Computed values

Task: estimate the PBEsol result for Cd2Ni3Si (R-3m, #166).
Answer: second-order elastic constant C33 313.1 GPa, second-order elastic constant C44 66.73 GPa, Poisson's ratio (Voigt–Reuss–Hill average) 0.306, polycrystalline P-wave velocity 5.315 km s⁻¹, isotropic aggregate V_S 2.810 km s⁻¹ and θ_D from elastic constants 394.3 K

Q: What does MACE-MPA-0 (machine-learned potential) give for CaZrSb2 (R3m, #160)?
A: The bulk modulus K is 50 GPa.

Task: estimate the PET-OMAD-S (machine-learned potential) result for MoPt2 (Immm, #71) (uniaxial strain ε = -2% along [010]).
Answer: ΔE vs. the undeformed cell 4.519 meV per atom and σ_uniaxial (tensile > 0) -4.899 GPa

Q: What does HSE06 give for Ni2CuIn (I-4m2, #119) (remark: doubtful: it includes the strain energy of another functional's geometry)?
A: The E_f is -0.03 eV atom⁻¹.

Q: What does PBEsol give for TaTiSi (Fmmm)?
A: The lowest optical-branch frequency at the BZ center (negative for an imaginary mode) is 122.9 cm⁻¹, the λ_e-ph is 0.339 and the 300 K electron mean free path is 5.093 nm.

Task: estimate the PET-MAD-S 1.6 (machine-learned potential) result for Ca3GaN3 (P4/mmm, #123).
Answer: bulk modulus K 77 GPa

Task: estimate the SevenNet-0 (machine-learned potential) result for SrNb2Se6 (C2/m).
Answer: G_H 11.06 GPa, VRH-averaged elastic modulus E 30.23 GPa, Poisson's ratio (Voigt–Reuss–Hill average) 0.367, polycrystalline P-wave velocity 3.391 km s⁻¹, isotropic aggregate V_S 1.554 km s⁻¹ and θ_D from elastic constants 167.6 K

Q: What does PET-MAD-S 1.6 (machine-learned potential) give for Hf2Pt2GeSn (R3m, #160)?
A: The volume per atom is 20.2 Å^3/atom.

Task: estimate the r2SCAN result for Na2Be2SbAs (P-3m1, #164) (SL with (m, n) = (2, 2)).
Answer: direction-averaged hole mass m_h (harmonic mean) 0.307 m_0

Task: estimate the PBEsol result for BaCaIrAgN (Imma, #74) (biaxial ε_∥ = +0.5%, (001) plane).
Answer: average DOS within approximately ±0.2 eV of the Fermi level 0.406 states/eV per atom, ΔE vs. the undeformed cell 0.692 meV per atom and avg. in-plane stress (+ = tension) 1.014 GPa

Q: What does DD-r2SCANH+SOC give for LaLuO3 (P-6m2, #187)?
A: The calculated band-gap energy is 4.51 eV.
Experimentally, LaLuO3 (perovskite, Pnma) has an optical gap of 5.6 eV.

Task: estimate the mTASK result for Hf2Pt2AlSb (I-42d).
Answer: direction-averaged hole mass m_h (harmonic mean) 0.461 m_0